MgGa2S4 (magnesium gallium sulfide) [#15], r²SCAN-relaxed geometry | r²SCAN with independent particles and HSE06's gap, at 589 nm | real part of the refractive index 2.38 | refractive index anisotropy (Δn) 0.0650
zinc aluminate spinel [#227] | DFT-PBE (remark: of the electrons alone, at long wavelengths) | real part of the refractive index 1.87 | refractive index anisotropy (Δn) 0.000; vs measured: refractive index 1.82 (gahnite, single crystal, at 589 nm)
wurtzite zinc(II) sulfide, r²SCAN-relaxed geometry | r²SCAN with independent particles and HSE06's gap, at 589 nm | real part of the refractive index 2.36 | refractive index anisotropy (Δn) 0.0197; vs measured: ZnS (wurtzite, P63mc): size of the birefringence 0.02; ZnS (zincblende, F-43m): refractive index 2.25 (at 10600 nm)
catangasite (calcium tantalum gallium silicate) | DFT (LDA) (remark: of the electrons alone, at long wavelengths) | real part of the refractive index 1.89 | refractive index anisotropy (Δn) 0.0843